Simulation summary

| Crystal | Symmetry | Functional | Result | experiment |
|---|---|---|---|---|
| trigonal Ta8Pt2C7 | P-3m1 | GGA-PBEsol | density 15.68 g/cm³; energy above competing phases 60 meV/atom; states at Fermi level 0.39 per eV per atom | - |
| RbKNa2Bi2Si2O7(CO3)2 | P-1 | r²SCAN+rVV10 | density 4.58 g/cm³; energy above competing phases 46 meV/atom; cohesive energy 5.16 eV/atom | - |
| trigonal NaCe2Y5Th2N10 | P3m1 | r²SCAN | density 7.15 g/cm³; energy above competing phases 77 meV/atom; cohesive energy 6.16 eV/atom; states at Fermi level 0.19 per eV per atom | - |
| Tm5Ru2 | C2/c | r²SCAN | density 10.26 g/cm³; energy above competing phases -7 meV/atom; states at Fermi level 0.68 per eV per atom | - |
| cubic Co3Rh12Ga | Im-3m | r²SCAN | density 11.50 g/cm³; energy above competing phases 41 meV/atom; cohesive energy 5.21 eV/atom; states at Fermi level 0.92 per eV per atom | - |
| trigonal ScTa2C3 | P-3m1 | r²SCAN | density 10.67 g/cm³; energy above competing phases 21 meV/atom; cohesive energy 7.94 eV/atom; states at Fermi level 0.24 per eV per atom | - |
| Pb2LaCl2F5 | C2/m | r²SCAN+rVV10 | density 7.01 g/cm³; cohesive energy 4.77 eV/atom | - |
| orthorhombic K4W4O13 | Cmcm | r²SCAN | density 6.59 g/cm³; energy above competing phases 12 meV/atom; cohesive energy 5.79 eV/atom; states at Fermi level 0.16 per eV per atom | - |
| rhombohedral Na4Hf3Be8 | R-3m | r²SCAN+rVV10 | density 4.05 g/cm³; cohesive energy 3.70 eV/atom; states at Fermi level 0.42 per eV per atom | - |
| Tb2S3 | Pnma | r²SCAN | density 6.31 g/cm³; energy above competing phases -38 meV/atom | density 6.35 g/cm³ (type A, calculated (X-ray) density) |
| cubic Ti8ON7 | Fm-3m | r²SCAN | density 5.41 g/cm³; cohesive energy 6.66 eV/atom; states at Fermi level 0.389 per eV per atom | - |
| orthorhombic CoNi4Al3 | Cmmm | r²SCAN | density 6.79 g/cm³; energy above competing phases 31 meV/atom; cohesive energy 4.77 eV/atom; states at Fermi level 0.37 per eV per atom | - |